Simulation summary

TM run on Fe3PtNi4 (space group C2/m) (remark: doubtful: it includes the strain energy of another functional's geometry) finished: formation enthalpy = -0.10 eV atom⁻¹
TPSS run on ordered CuS0.25Te0.75 (space group P4mm), on the lattice of Fe4STe3 finished: DOS near E_F (about ±0.2 eV) = 0.551 states/eV per atom
DFT (LDA) run on Ta2NbN3 (space group P-6) (remark: doubtful: it includes the strain energy of another functional's geometry) finished: formation enthalpy = -1.56 eV atom⁻¹
vdW-DF-cx run on litharge (lead(II) oxide), +4.5% shear strain between [100] and [001] finished: CBM effective mass = 0.30 m0
SevenNet-0+D3(BJ) (machine-learned potential) run on C5H4Br2OS2 (space group C2/c) finished: VRH shear modulus G = 5.43 GPa, VRH-averaged elastic modulus E = 14.29 GPa, ν_H = 0.316
GW (G₀W₀@r²SCAN) run on BaSbS2F (space group P21/c) finished: theoretical lowest direct band-gap energy E_dir = 3.234 eV
r²SCAN+D3(BJ) run on YAlCl6 (space group C2), -1% biaxial strain in the (001) plane finished: strain energy E_s = 1.370 meV per atom, mean in-plane stress σ_∥ (positive = tensile) = -0.663 GPa
HSEsol run on Ni2Fe2Co2Pd (space group Pm), Pm order with 42% unlike pairs finished: theoretical band-gap energy = 0.00 eV
r²SCAN+rVV10 run on Nb3Ru5Cu4 (space group Pmmm) finished: DOS near E_F (about ±0.4 eV) = 0.627 states/eV per atom
rVV10 run on pentaerythritol (C5H12O4), at 4 GPa finished: harmonic mean of the directional hole effective masses = 2.183 m0
DFT (r2SCAN) run on CrB-type VB (space group Cmcm), -0.75% uniaxial strain along [100] finished: theoretical band-gap energy = 0.00 eV [experiment: unstrained VB (Cmcm): band gap 0 eV (metallic, no gap)]
MACE-MPA-0 (machine-learned potential) run on YSc3AlN5 (space group Imm2) finished: volume = 11.7 Å³ per atom